Simulation summary

r²SCAN run on La3Pd4Zn4 (Immm, No. 71), neutral lanthanum monovacancy (VLa) finished: change of the net moment by a vacancy = 0.00 μB
HSE06 run on Sn2O3 (P21/c), neutral O vacancy finished: change of the net moment by a vacancy = 0.00 μB